Computed values

compound & space group & method & remark & excess enthalpy over a mechanical mixture of F$\bar{4}$3m GaSb and F$\bar{4}$3m AlSb [meV per atom] \\
\hline
ordered Al$_{0.5}$Ga$_{0.5}$Sb & P$\bar{4}$m2, #115 & rSCAN & doubtful: it includes the strain energy of another functional's geometry & 2.976 \\
ordered Al$_{0.25}$Ga$_{0.75}$Sb & P$\bar{4}$3m, #215 & PBE0 & doubtful: it includes the strain energy of another functional's geometry & 0.459 \\